Calculated properties

Crystal; Symmetry; Case; Method; Energy difference ΔE with respect to the unstrained lattice [meV/atom]; Uniaxial stress σ (positive in tension) [GPa]
Cd2MgTe3; Cmc21, no. 36; uniaxially strained by -2.25% along [001]; r2SCAN+D3(BJ); 2.846; -1.165